DFT results

1. n-butane (C4H10), under 2 GPa pressure: HSE06+D3 calculated smallest direct gap 8.939 eV